crystal; system; theory; remark; Hf 4f7/2 binding energy shift relative to the substrate peak [eV]
amorphous HfO2 with 6.7 OH per nm²; "surface Hf atom (bonded to 5 O, and to O of the adsorbate; 2.4 Å below the adsorbate-free surface's top heavy atom) beside reacted HCHO (turned into CH3O2 (with OH from the slab, on Hf)), coverage 0.84 per nm²"; HSE06 ΔSCF on r²SCAN+rVV10 geometries; "its lab check passed, but had no case like this; one small patch, and a learned potential made the glass; other products may be lower; less sure for a transition metal in a compound"; 0.41